Simulation summary

crystal; space group; functional; remark; enthalpy of formation [eV atom⁻¹]
HfAu; Pmma; r2SCAN meta-GGA; -; -0.45
LiCuGa2Se4; I-42m; MS2; doubtful: it includes the strain energy of another functional's geometry; -0.68